DFT results

Within DFT (r2SCAN), tetragonal SrPt<sub>2</sub>SnSb in P4/nmm is found to have a (ρλ)_max (worst transport axis) of 23.2 ×10⁻¹⁶ Ω m².